DFT results

Formula & Space group & Method & Density of states within about 0.2 eV of the Fermi level [states/eV per atom] & Spin polarisation near the Fermi level [%] & Largest spin moment on one atom [μB] \\
\hline
MoCr$_{2}$Sn$_{6}$ & C222 & DFT (PBE) & 0.738 & 28.62 & 2.937 \\